We ran r²SCAN+rVV10 on BiOF (space group Pnma) and found that its hole mass (along b) is 2.8 m_e, its hole mass (along c) is 3.3 m_e and its hole mass (along a) is 3.6 m_e.
When double perovskite LiLa2NbO6 is calculated with r2SCAN, the hole mass (at 15° from c) is 3.2 m_e, the hole mass (along b) is 4.6 m_e and the hole mass (at 15° from the normal to the bc plane) is 6.0 m_e.
When Ni(OH)2 (space group Cm) is calculated with r²SCAN+U, the hole mass (at 4° from c) is 1.2 m_e, the hole mass (along b) is 3.2 m_e and the hole mass (at 4° from the normal to the bc plane) is 9.8 m_e.
When SiH2Br6 (space group C2/c) is calculated with r²SCAN+rVV10, the hole mass (at 13° from the normal to the ab plane) is 3.3 m_e, the hole mass (along b) is 7.6 m_e and the hole mass (at 13° from a) is 8.5 m_e.
We ran r²SCAN+rVV10 on C15H18N2O5 (space group P-1) and found that its hole mass (along a) is 8.1 m_e.
When ErAcPdSe3 (space group P21/m) is calculated with r²SCAN+rVV10, the hole mass (along b) is 0.36 m_e, the hole mass (at 2° from a) is 1.1 m_e and the hole mass (at 2° from the normal to the ab plane) is 3.4 m_e.
When KNa2TiCl6 (space group P1) is calculated with r²SCAN+U+rVV10, the hole mass (at 14° from [110]) is 8.7 m_e and the hole mass (at 14° from [1−11]) is 13 m_e.
When C15H17BrN2O4 (space group P21) is calculated with r²SCAN+rVV10, the hole mass (at 4° from c) is 9.6 m_e, the hole mass (along b) is 11 m_e and the hole mass (at 4° from the normal to the bc plane) is 22 m_e.
We ran r2SCAN on Cr2VS4 (space group Cm) and found that its hole mass (along b) is 1.9 m_e, its hole mass (at 3° from the normal to the bc plane) is 2.9 m_e and its hole mass (at 3° from c) is 3.2 m_e.
When K2SrHgF8 (space group P2/m) is calculated with r2SCAN, the hole mass (along c) is 2.1 m_e and the hole mass (normal to the bc plane) is 22 m_e.
We ran r²SCAN+rVV10 on C17H15FO3S (space group P-1) and found that its hole mass (at 6° from a) is 4.2 m_e and its hole mass (at 13° from c) is 15 m_e.
When SnBSe3 (space group P1) is calculated with r²SCAN+rVV10, the hole mass (at 15° from the normal to the bc plane) is 0.25 m_e, the hole mass (at 2° from [01−1]) is 1.8 m_e and the hole mass (at 15° from [011]) is 3.8 m_e.
When C12H38CuN16O12 (space group P-1) is calculated with r²SCAN+rVV10, the hole mass (at 3° from [101]) is 42 m_e.
We ran r2SCAN on AgCd2AlS4 (space group I-42m) and found that its hole mass (in the ab plane) is 1.7 m_e and its hole mass (along c) is 4.9 m_e.
We ran r2SCAN on NaOH (space group Pbcm) and found that its hole mass (along b) is 0.94 m_e, its hole mass (along a) is 2.1 m_e and its hole mass (along c) is 16 m_e.
When B4O5F2 (space group C2/m) is calculated with r²SCAN+rVV10, the hole mass (along c) is 1.4 m_e and the hole mass (along b) is 1.5 m_e.
When RbGdP2S6 (space group P-1) is calculated with r²SCAN+rVV10, the hole mass (at 21° from [111]) is 0.88 m_e, the hole mass (at 23° from c) is 1.4 m_e and the hole mass (at 11° from [1−10]) is 3.9 m_e.
We ran r2SCAN on CsNaCd3O4 (space group Cm) and found that its hole mass (along b) is 1.3 m_e, its hole mass (at 16° from a) is 6.8 m_e and its hole mass (at 16° from the normal to the ab plane) is 16 m_e.
When Y2NiCoO6 (space group R-3) is calculated with r²SCAN+U, the hole mass (in the ab plane) is 0.68 m_e and the hole mass (along c) is 1.0 m_e.
We ran r2SCAN on Sr4Ga(CN2)N3 (space group P21/c) and found that its hole mass (along c) is 0.75 m_e and its hole mass (along b) is 0.79 m_e.
We ran r²SCAN+rVV10 on Sr2Mg2As3 (space group C2/m) and found that its hole mass (along b) is 0.25 m_e, its hole mass (at 15° from the normal to the ab plane) is 1.1 m_e and its hole mass (at 15° from a) is 3.9 m_e.
When Li2CaNpBr8 (space group P-1) is calculated with r²SCAN+rVV10, the hole mass (at 16° from a) is 9.4 m_e, the hole mass (at 14° from the normal to the ac plane) is 13 m_e and the hole mass (at 12° from c) is 16 m_e.
When Na3Bi2VSe6 (space group C2/m) is calculated with r²SCAN+rVV10, the hole mass (at 8° from the normal to the bc plane) is 0.57 m_e, the hole mass (along b) is 0.78 m_e and the hole mass (at 8° from c) is 2.4 m_e.
When C8H8O4W (space group Aea2) is calculated with r²SCAN+rVV10, the hole mass (along a) is 5.0 m_e, the hole mass (along b) is 7.6 m_e and the hole mass (along c) is 40 m_e.
We ran r2SCAN on BaCdV2O7 (space group Pnma) and found that its hole mass (along b) is 1.6 m_e, its hole mass (along a) is 5.6 m_e and its hole mass (along c) is 19 m_e.
We ran r²SCAN+rVV10 on RbCeTe4 (space group P4/nbm) and found that its hole mass (in the ab plane) is 1.2 m_e.
When Cs3Ca2PuO6 (space group C2/m) is calculated with r2SCAN, the hole mass (at 11° from the normal to the ab plane) is 5.3 m_e, the hole mass (at 11° from a) is 7.7 m_e and the hole mass (along b) is 23 m_e.
When Mn2HfSnO6 (space group R3) is calculated with r²SCAN+U, the hole mass (in the ab plane) is 8.8 m_e and the hole mass (along c) is 3.9 m_e.
When Rb2TlMgF5 (space group Immm) is calculated with r2SCAN, the hole mass (along b) is 0.93 m_e and the hole mass (along a) is 5.2 m_e.
When BiCuOS (space group P4/nmm) is calculated with r2SCAN, the hole mass (in the ab plane) is 0.86 m_e and the hole mass (along c) is 3.2 m_e.
We ran r²SCAN+rVV10 on RbC4O3SF9 (space group P21/c) and found that its hole mass (along a) is 2.2 m_e and its hole mass (along b) is 5.0 m_e.
When Zn2NiF6 (space group C2/m) is calculated with r²SCAN+U, the hole mass (along b) is 1.9 m_e, the hole mass (at 25° from the normal to the ab plane) is 6.7 m_e and the hole mass (along [10−1]) is 18 m_e.